Simulation summary

monoclinic Ce2C2Cl in C2/c / r2SCAN meta-GGA / maximum integrated spin magnetization within an atomic sphere 0.79 Bohr magnetons